DFT results

transition-state theory on ωB97M-V//PBE0-D3(BJ) gives the gas-phase reaction Ga(NEt2)3 → GaH(NEt2)2 + EtN=CHMe (remark: not checked against measurements) a log10 of the high-pressure rate constant in s⁻¹ (200 °C) of -5.6, a log10 of the high-pressure rate constant in s⁻¹ (300 °C) of -2.3 and a log10 of the high-pressure rate constant in s⁻¹ (400 °C) of 0.0.
transition-state theory on ωB97M-V//PBE0-D3(BJ) gives the gas-phase reaction BMe2(NHiPr) → BMe2(NH2) + propene (remark: not checked against measurements) a log10 of the high-pressure rate constant in s⁻¹ (200 °C) of -24.9, a log10 of the high-pressure rate constant in s⁻¹ (300 °C) of -18.1 and a log10 of the high-pressure rate constant in s⁻¹ (400 °C) of -13.3.